Computed values

LDA run on ZnNbPt2 (P4/mmm) finished: bulk modulus = 239 GPa